First-principles data

Mo₂TiZr₃N₆ [P1̄, triclinic], neutral antisite Mo on the Zr sublattice (MoZr) (site 2 of 2), 36 atoms per supercell | r2SCAN | D(E) averaged from about 0.4 eV below to about 0.4 eV above E_F 0.379 states/eV per atom
Ru₅Mo [P6̄m2, hexagonal] | HSE06 | D(E) averaged from about 0.4 eV below to about 0.4 eV above E_F 0.725 states/eV per atom
Ti₄Si₂CN [P3̄m1, trigonal], neutral Ti vacancy defect (VTi) (next to 3 N), 32 atoms per supercell | vdW-DF-cx | D(E) averaged from about 0.4 eV below to about 0.4 eV above E_F 0.398 states/eV per atom
Zr3Ta3Al2C4 [P3m1] | optB88-vdW | D(E) averaged from about 0.4 eV below to about 0.4 eV above E_F 0.328 states/eV per atom
Al₆CuNi₄Rh [Amm2, orthorhombic], neutral antisite Cu on the Ni sublattice (CuNi) (site 2 of 4), 24 atoms per supercell | HSE06 | D(E) averaged from about 0.4 eV below to about 0.4 eV above E_F 0.275 states/eV per atom
BiCu₂Pd₉ [P4/mmm, tetragonal], substitutional Au on the Pd site (AuPd) (site 2 of 4), 1 of 18 replaced | r2SCAN | D(E) averaged from about 0.4 eV below to about 0.4 eV above E_F 0.752 states/eV per atom
Ru₃NbSi₂ [P4/mmm, tetragonal], substitutional Ni on the Ru site (NiRu) (13-fold site), 1 of 12 replaced | HSE06 | D(E) averaged from about 0.4 eV below to about 0.4 eV above E_F 0.338 states/eV per atom
T′-CuLa₂O₄ [I4/mmm, tetragonal], substitutional Sc on the La site (ScLa), 1 of 10 replaced | PBEsol | D(E) averaged from about 0.4 eV below to about 0.4 eV above E_F 0.206 states/eV per atom
MoTi₃C₃N [R3m, rhombohedral], substitutional F on the C site (FC) (site 1 of 3), 1 of 12 replaced | r2SCAN-L | D(E) averaged from about 0.4 eV below to about 0.4 eV above E_F 0.371 states/eV per atom
ScZr4Se8 [R-3m], neutral Zr vacancy (site 2 of 2), 26-atom cell | EV93 | D(E) averaged from about 0.4 eV below to about 0.4 eV above E_F 0.389 states/eV per atom
Mo₄NbTaP₆ [P6̄m2, hexagonal] | LDA | D(E) averaged from about 0.4 eV below to about 0.4 eV above E_F 0.439 states/eV per atom
Ta₂CSi [P6₃/mmc, hexagonal], neutral antisite C on the Si sublattice (CSi), 32 atoms per supercell | PBEsol | D(E) averaged from about 0.4 eV below to about 0.4 eV above E_F 0.365 states/eV per atom